First-principles data

C4H9FeN2O2S (C2/m) was studied in r2SCAN+rVV10, where its separation of the two highest valence bands in the VBM spin channel equals 0.28 eV.

Within r2SCAN, V3NiIr2 (Cmmm) is found to have a Ni-site V_zz of 0.37 ×10²¹ V/m², a nickel electric field gradient (EFG) asymmetry parameter of 0.23, a Ni NQCC (absolute value) of 1.45 MHz and a highest pure quadrupole resonance frequency of nickel of 0.732 MHz.

ScCoNi2C (P4/mmm) was studied in r2SCAN, where its logarithmic volume derivative of the magnetic moment equals 1.47 and its B equals 191 GPa.

CaLaPdGa (F-43m) was studied in r2SCAN, where its partial DOS of Ca 3d states at E_F per eV and Ca atom equals 0.25, its partial DOS of La 5d states at E_F per eV and La atom equals 0.85, its partial DOS of La 4f states at E_F per eV and La atom equals 0.097, its partial DOS of Pd 4d states at E_F per eV and Pd atom equals 0.34, its partial DOS of Ga 4s states at E_F per eV and Ga atom equals 0.024 and its partial DOS of Ga 4p states at E_F per eV and Ga atom equals 1.13.

La2Rh4ZnP3 (P-4m2) was studied in r2SCAN, where its ε_1 at 633 nm equals 2.9 and its imaginary part of the dielectric function at 633 nm equals 18.

NiRhPd (Cm) was studied in r2SCAN, where its partial DOS of Ni 3d states at E_F per eV and Ni atom equals 1.16, its partial DOS of Rh 4d states at E_F per eV and Rh atom equals 1.10 and its partial DOS of Pd 4d states at E_F per eV and Pd atom equals 0.63.

CaMg2NpO6 (R3) was studied in r2SCAN+U, where its volume per atom equals 12.4 A^3/atom.

Within r2SCAN, NaLaRu2O8 (P1) is found to have a shortest Ru–O bond length of 1.75 Å, a shortest La–O bond length of 2.40 Å and a shortest Na–O bond length of 2.44 Å.